{"formula": "wz-ZnO with a cation-site Cd concentration of 25%", "case": "(0001)-oriented film at +3% biaxial strain, single Zn36Cd12O48 special quasirandom structure, monodomain", "xc": "DFT (r2SCAN)", "remark": "not checked against measurements", "e33 piezoelectric coefficient [C/m²]": 1.94, "e31 piezoelectric coefficient [C/m²]": -0.43, "e15 piezoelectric coefficient [C/m²]": -0.38, "piezoelectric modulus e31,f of a laterally clamped film [C/m²]": -1.92}
{"formula": "wurtzite AlN with Zn on 8.33% of the cation sites and Ti on 8.33% of the cation sites", "case": "(0001) film at +3% biaxial strain, one quasi-random Al40Zn4Ti4N48 cell, single domain", "xc": "DFT (r2SCAN)", "remark": "not checked against measurements", "e33 piezoelectric coefficient [C/m²]": 2.45, "e31 piezoelectric coefficient [C/m²]": -0.36, "e15 piezoelectric coefficient [C/m²]": -0.06, "piezoelectric modulus e31,f of a laterally clamped film [C/m²]": -1.45}
{"formula": "Ca-doped polar orthorhombic HfO2 (Pca2₁) with Ca on 6.25% of cation sites and charge-compensating vacancies on 3.12% of O sites", "case": "film orientation (111), biaxial strain +2%, alloy model: one Hf30Ca2O62 SQS, domain state: single, tensor axes: 1 = long axis, 3 = P direction from the fluorite reference", "xc": "DFT-PBEsol", "remark": "not checked against measurements", "e33 piezoelectric coefficient [C/m²]": -1.00, "e31 piezoelectric coefficient [C/m²]": -1.65, "e32 piezoelectric coefficient [C/m²]": -1.61, "e15 piezoelectric coefficient [C/m²]": -0.21, "e24 piezoelectric coefficient [C/m²]": 0.68}
{"formula": "polar orthorhombic (Pca21) HfO2 with Ti on 6.25% of the cation sites", "case": "(111) film at -1% biaxial strain, one quasi-random Hf30Ti2O64 cell, single domain, axis 1 the long one and 3 along the polarization as counted from fluorite", "xc": "DFT-PBEsol", "remark": "not checked against measurements", "e33 piezoelectric coefficient [C/m²]": -1.51, "e31 piezoelectric coefficient [C/m²]": -1.62, "e32 piezoelectric coefficient [C/m²]": -1.58, "e15 piezoelectric coefficient [C/m²]": -0.27, "e24 piezoelectric coefficient [C/m²]": 0.75}
{"formula": "wurtzite ZnO with 4.17% of the anions replaced by Se", "case": "Zn48O46Se2 supercell, zero stress, monodomain", "xc": "DFT-PBEsol", "remark": "not checked against measurements", "e33 piezoelectric coefficient [C/m²]": 1.23, "e31 piezoelectric coefficient [C/m²]": -0.59, "e15 piezoelectric coefficient [C/m²]": -0.47, "piezoelectric modulus e31,f of a laterally clamped film [C/m²]": -1.20}
{"formula": "wz-Zn0.67Mg0.33O with Al and compensating vacancies on 4.17% and 2.08% of the cation lattice sites, respectively", "case": "zero external stress, random alloy modelled by one Zn29Mg16Al2O48 SQS, no domain walls", "xc": "DFT (LDA)", "remark": "not checked against measurements", "e33 piezoelectric coefficient [C/m²]": 1.50, "e31 piezoelectric coefficient [C/m²]": -0.67, "e15 piezoelectric coefficient [C/m²]": -0.48, "piezoelectric modulus e31,f of a laterally clamped film [C/m²]": -1.51}
{"formula": "Y-doped polar orthorhombic Hf0.5Zr0.5O2 (Pca2₁) with Y on 6.25% of cation sites and charge-compensating vacancies on 1.56% of O sites", "case": "film orientation (001), biaxial strain +2%, alloy model: one Hf15Zr15Y2O63 SQS, domain state: single, tensor axes: 1 = long axis, 3 = P direction from the fluorite reference", "xc": "DFT (LDA)", "remark": "not checked against measurements", "e33 piezoelectric coefficient [C/m²]": -2.01, "e31 piezoelectric coefficient [C/m²]": -1.89, "e32 piezoelectric coefficient [C/m²]": -1.63, "e15 piezoelectric coefficient [C/m²]": -0.37, "e24 piezoelectric coefficient [C/m²]": 0.56}
{"formula": "polar orthorhombic (Pca21) Hf0.5Zr0.5O2 with La on 6.25% of the cation sites and compensating vacancies on 1.56% of the O sites", "case": "(111) film at 0% biaxial strain, one quasi-random Hf15Zr15La2O63 cell, single domain, axis 1 the long one and 3 along the polarization as counted from fluorite", "xc": "DFT (LDA)", "remark": "not checked against measurements", "e33 piezoelectric coefficient [C/m²]": -1.60, "e31 piezoelectric coefficient [C/m²]": -1.15, "e32 piezoelectric coefficient [C/m²]": -1.55, "e15 piezoelectric coefficient [C/m²]": -0.17, "e24 piezoelectric coefficient [C/m²]": 0.70}